Calculated properties

When a nearest-neighbor Ti$_\text{Si}$–Si$_\text{N}$ pair in β-silicon nitride (charge +3, Cs symmetry, local vibrational mode: the 3rd highest of 4, mostly of atoms other than the defect's Si, in a phonon gap) is calculated with PBEsol at r2SCAN's lattice (remark: its lab check passed, but had no case like this), the ω$_{harm}$ is 787 cm⁻¹.
When C on O's site next to Ta on Hf's site in monoclinic HfO2 (P21/c) (charge +2, at a 3-fold site of O, C1 symmetry, local vibrational mode: the only one, mainly a stretch of O-C) is calculated with PBEsol at r2SCAN's lattice (remark: its lab check passed, but had no case like this), the ω$_{harm}$ is 939 cm⁻¹.
We ran r2SCAN+rVV10 on a gain peak (mostly the scissor of NH2 bonded to Si) in the infrared difference spectrum (after less before, reacting groups only, field normal to the surface, 20 cm-1 line width) of the step N-H* + HfCl4 → N-HfCl3* + HCl on α-cristobalite SiO$_2$(101) with a surface NH$_2$ density of 4.9 nm⁻² (computational cell 1.6 nm² in area) (remark: such values missed their lab check in r2SCAN+rVV10; one of several forms of this termination; the product may have lower forms) and found that its harmonic vibrational wavenumber ν̃ is 1582 cm⁻¹.
We ran r2SCAN+rVV10 on the band of the Ge-H stretch of GeH bonded to three Si (one mode per cell) at the reacting site after the step SiH2Cl2(g) → SiHCl2* + H* (at neighbouring atoms of two dimers in one row (bare Ge and bare Ge)) on (2×1) reconstruction of clean Si(001) (computational cell 2.4 nm² in area) (remark: the product may have lower forms) and found that its harmonic vibrational wavenumber ν̃ is 2070 cm⁻¹, its anharmonic wavenumber ν̃_anh (Morse approximation) is 1991 cm⁻¹ and its harmonic frequency with H replaced by D is 1474 cm⁻¹.
We ran PBEsol at r2SCAN's lattice on a nearest-neighbor Si$_\text{Ga}$–N$_\text{O}$ pair in InGaZnO$_4$ (IGZO) (P2/m, no. 10) (Ga and Zn ordered in rows, charge +2, C1 symmetry, local vibrational mode: the 3rd highest of 3) (remark: its lab check passed, but had no case like this) and found that its ω$_{harm}$ is 790 cm⁻¹.
We ran RPBE at r2SCAN's lattice on a nearest-neighbor H$_\text{i}$–C$_\text{Si}$ pair in 4H-silicon carbide (4H polytype, charge +1, Cs symmetry, local vibrational mode: the 3rd highest of 6) (remark: may lie within the host's longitudinal optical band) and found that its ω$_{harm}$ (96-site cell, 1 k-point) is 997 cm⁻¹.
When the band of the antisymmetric Si-C stretch of CH3 bonded to Si (mixed with the rock of CH3 bonded to Si; 2 modes per cell) at the reacting site after the step O-H* + SiMe3Cl → O-SiMe3* + HCl on hydroxyl-covered (0001) face of alpha-Al$_2$O$_3$ with 15.3 bridged OH groups/nm² (computational cell 1.4 nm² in area) is calculated with GGA-PBEsol (remark: such values missed their lab check in r2SCAN+rVV10; the product may have lower forms), the intensity-weighted ⟨ν̃_harm⟩ is 652 cm⁻¹.